crystal & space group & system & functional & calculated band gap [eV] \\
\hline
Mg₆La₂Ge₃ & - & (101̄0)-oriented slab, about 7 Å thick (on the ordered crystal's own axes), with Sn for the outermost Ge & hybrid DFT (HSE06) & 0.00 \\
Cs₂Pb₂STe₂ & C2/m & - & hybrid DFT (HSE06) & 1.39 \\